First-principles data

crystal	symmetry	case	theory	z − z(unrelaxed terrace) [Å]	d_min(I-Ru) [Å]
Ru (ruthenium metal)	#194	I atom adsorption on the (0001) surface, iodine bonded to 3 terrace ruthenium atoms in an hcp hollow in the middle of the terrace, one adsorbate per 8.1 Å of step, for the close-packed B step with a triangular microfacet on unreconstructed vicinal (01-19), terraces of mean width 10.5 Å separated by alternating A and B steps	PBEsol	2.12	2.67